DFT results

At the r2SCAN level, tetragonal ScZr2Ag (P4mm) shows a nearest neighbours (Sc–Ag) of 2.95 Å, a nearest neighbours (Zr–Ag) of 3.04 Å and a nearest neighbours (Zr–Zr) of 3.15 Å.
According to r2SCAN, MgRh2SnO6 (R3) has a bulk modulus of 204 GPa.
According to r2SCAN+rVV10, cubic Rb2LiEuBr6 (Fm-3m) has a volume of 32.8 Å³/atom.
According to r2SCAN, orthorhombic V2CoPd6 (Fmmm) has an electrons per atom (filled shells, V 3d) of 3.7, a band centre from the Fermi level (filled shells, V 3d) of -2.27 eV, an electrons per atom (filled shells, Co 3d) of 7.6, a band centre from the Fermi level (filled shells, Co 3d) of -2.76 eV, an electrons per atom (filled shells, Pd 4d) of 9.3 and a band centre from the Fermi level (filled shells, Pd 4d) of -3.32 eV.
At the r2SCAN level, trigonal Ba3CdGe2O8 (P-3m1) shows a calculated band gap of 3.86 eV.
According to r2SCAN, cubic Ra2InZrO6 (Fm-3m) has a net moment of 0.10 μB/atom.
According to r2SCAN, orthorhombic La3Au4Zn4 (Immm) has a field gradient Vzz (Zn) of -3.16 ×10²¹ V/m², a field gradient's asymmetry (Zn) of 0.86, a quadrupole coupling size (Zn) of 9.33 MHz and a highest NQR line (Zn) of 2.53 MHz.
At the r2SCAN level, HfRuGe2 (Pbam) shows a states at the Fermi level of 0.36 per eV per atom.
At the r2SCAN level, tetragonal Co2ZnAl3 (P4/mmm) shows a unscreened plasma energy of free electrons of 3.91 eV, a least unscreened plasma energy over polarisations of 2.20 eV, a lowest plasmon of 18.64 eV, a plasmonic quality −ε1/ε2 at 633 nm of 0.08, a sunlight absorbed by an opaque piece of 40 % and a daylight through a 10 nm film of 22 %.
At the r2SCAN level, monoclinic Gd4B4O11F2 (C2/c) shows a gap slope with pressure of 34.2 meV/GPa, a calculated gap slope with log volume of -5.25 eV, a calculated least direct gap slope with log volume of -5.26 eV, a log moment slope with log volume of 0.01 and a hydrostatic bulk modulus of 153 GPa.
According to r2SCAN, orthorhombic ScMgAgSn (Pmmm) has a calculated band gap of 0.00 eV.
At the r2SCAN+rVV10 level, cubic CeAs (Fm-3m) shows a magnetisation of 0.20 T and a spin polarisation at Fermi level of 87 %.